Calculations on Mg on Si's site next to interstitial C in 4H-SiC (P63mc) (4H polytype, charge +1, spin 1/2, on the quasi-cubic site of Si, about Cs symmetry, nucleus: Mg with 5 C at 1.89 to 2.11 Å and 3 Si at 2.32 to 2.55 Å, part of the defect, 1.91 Å from the atom with the most spin) with PBEsol on HSE06 geometries yield a ²⁵Mg quadrupolar coupling constant C$_{Q}$ of -24.9 MHz and a Voronoi atomic spin population ρ of 0.020 electrons.